DFT results

MACE-MPA-0 (machine-learned potential) gives TiAuZn in P6₃/mmc, #194 (remark: without LO-TO splitting) an ω_max(Γ) of 227 1/cm.

DFT-PBEsol predicts that HfZrRu₂As₂ in P4̄m2, #115 (remark: without LO-TO splitting) has an ω_max(Γ) of 221 1/cm.

MACE-MPA-0 (machine-learned potential) predicts that CsCl-type AuMg (biaxially strained by +2.25% in the (001) plane) (remark: without LO-TO splitting) has an ω_max(Γ) of 178 1/cm.

DFT-r2SCAN gives SnSi₂ in I4₁/amd, #141 (biaxially strained by -1.5% in the (001) plane) (remark: without LO-TO splitting) an ω_max(Γ) of 453 1/cm.

DFT-r2SCAN gives Sr₂MgBN₃ in P4/mmm, #123 (remark: without LO-TO splitting) an ω_max(Γ) of 1764 1/cm.

DFT-PBEsol predicts that Ni₂SnSb in P6̄m2, #187 (remark: without LO-TO splitting) has an ω_max(Γ) of 273 1/cm.

DFT-r2SCAN predicts that Sr2Au3Ge in R-3m (-0.75% biaxial strain in the (0001) plane) (remark: without LO-TO splitting) has an ω_max(Γ) of 152 1/cm.

SevenNet-0+D3(BJ) (machine-learned potential) gives Ga₂PbBr₆ in R3, #146 (biaxially strained by -3% in the (0001) plane) (remark: without LO-TO splitting) an ω_max(Γ) of 264 1/cm.

DFT (LDA) predicts that CrB-type ZrAl in Cmcm (remark: without LO-TO splitting) has an ω_max(Γ) of 396 1/cm.

DFT-r2SCAN predicts that Ti4PtAg in Cmmm (remark: without LO-TO splitting) has an ω_max(Γ) of 311 1/cm.

DFT-r2SCAN gives Ag₂CdSnS₄ in I4̄2m, #121 (remark: without LO-TO splitting) an ω_max(Γ) of 336 1/cm.

DFT-PBEsol predicts that lanthanum orthoantimonate in I4₁/a, #88 (remark: without LO-TO splitting) has an ω_max(Γ) of 708 1/cm.

DFT-PBEsol predicts that Sr2Bi2O7 in Imma (+1% biaxial strain in the (010) plane, other dimensions held) (remark: without LO-TO splitting) has an ω_max(Γ) of 636 1/cm.

GFN1-xTB (tight binding) predicts that Cu₂ZnBr₄ in I4̄2m, #121 (remark: without LO-TO splitting) has an ω_max(Γ) of 192 1/cm.

DFT-PBEsol predicts that pyrite-type SiN₂ (remark: without LO-TO splitting) has an ω_max(Γ) of 1023 1/cm.

DFT-PBEsol predicts that Cu₇Si in Fm3̄m, #225 (uniaxial [110] strain of +0.5%) (remark: without LO-TO splitting) has an ω_max(Γ) of 288 1/cm.